First-principles data

interstitial N atom at the asymmetric Σ75 interface joining (3 4̄ 0) and (2 1̄1 10) faces of fcc Cu grains, 52.2° misorientation, position 1 in the MLIP stability order of 90 sites (most stable = 1), coverage of 1.04 solute atoms per nm² by LAK + Landauer transport (remark: the same calculation in r2SCAN missed its lab check on pure metals' clean boundaries) -> change in specific resistance relative to the clean grain boundary 0.106 fΩ m², area-normalized resistance 0.308 fΩ m², mean electron reflectivity 26.4 %, conductance per area from the Landauer formula 0.8580 ×10¹⁵ S/m²
reaction Ru(CH2CHCHCH)(PhEt)* → Ru(PhEt)* + CH2CHCHCH* on Ru(10-11), PhEt: ethylbenzene by r²SCAN+rVV10//rev-vdW-DF2 (remark: this method puts whole depositions too far uphill) -> reaction energy at infinite separation of the adsorbed species -0.40 eV
hafnon (hafnium silicate), B replacing Si next to F replacing O, q = 0, point group Cs by RPBE at r²SCAN's lattice -> interatomic distance d_B–O from the defect B, averaged over 3 adjacent O atoms 1.400 Å, smallest bond length r(F–Hf) at the defect centre 2.093 Å
gaseous Ga(O)H, name: hydridooxogallium by ωB97X-D3(BJ) -> zero-point energy 0.259 eV
the aqueous equilibrium [TeO(OH)5]⁻ + H4SiO4 ⇌ [TeO(H3SiO4)(OH)4]⁻ + H2O, ligand, in any protonation state: silicate by PBE0-D3(BJ)/SMD//B3LYP-D4 with no outer waters (remark: not checked against measurements, and ωB97M-V/SMD's mean absolute error on binding constants is 8.1 log units) -> log_10 K (25 °C) 3.1
amorphous 1:3:2 indium-gallium-zinc oxide, In atom (bonded to 4 O; to 5 O without the defect; 3.60 Å from the defect) at an O vacancy holding two H (charge +2; as one H on metal and a hydroxyl; the missing O was bonded to 2 Ga and 1 Zn; nearest metals Ga at 1.7 Å, Zn at 1.9 Å, Ga at 2.5 Å, Ga at 3.1 Å and In at 3.5 Å) by HSE06 on r²SCAN geometries (remark: such values missed their lab check, which had only other elements; a learned potential made the glass) -> nuclear quadrupole interaction constant C_Q(¹¹⁵In) 332 MHz
fragmentation of adsorbed CH₃CCCCH₃ into CH₃CC and CH₃C adspecies on Al-terminated RuAl(100) by optB88-vdW//rev-vdW-DF2 (remark: the same calculation in rev-vdW-DF2 missed its lab check; the saddle has no imaginary mode on a rigid slab) -> activation barrier relative to the adsorbed reactant 1.46 eV
wurtzite AlN co-doped with Zn (25% of cation sites) and Zr (25% of cation sites), fully relaxed, single Al₂₄Zn₁₂Zr₁₂N₄₈ SQS, single domain by r²SCAN (remark: not checked against measurements) -> C11 274 GPa, C12 137 GPa, C13 122 GPa, C33 206 GPa, C44 84 GPa